First-principles data

Within DD-PBE0 on HSE06 geometries, the In vacancy complexed with Al on the Zn site in InGaZnO₄ [P2/m] (Ga and Zn ordered in rows, charge -1, spin 1/2, on the In site with 6 O at a mean 2.19 Å, about Cs symmetry, nucleus: Al with 4 O at 1.75 to 1.84 Å, part of the defect, 5.74 Å from the atom with the most spin) (remark: the isotropic part lacks core polarization) is found to have a ²⁷Al isotropic hyperfine coupling constant of -0.01 MHz and a ²⁷Al dipolar hyperfine coupling b (A∥ = a_iso + 2b) of 0.10 MHz.

Within PBEsol ΔSCF on r2SCAN+rVV10 geometries, a Cl atom (bonded to Zr; Cl-Zr 2.34 Å; one of 2 alike) of intact adsorbed ZrCl4 on amorphous SiO₂ with 4.1 Si-CH₃ groups/nm² (adsorbed at a surface density of 0.69 × 10¹⁴ per cm²) (remark: not checked against measurements; one small patch, and a learned potential made the glass; at best metastable, as a reacted form is lower) is found to have a Cl 2p3/2 BE shift (reference: Cl attached to Zr in ZrCl₄ vapor) of -2.36 eV.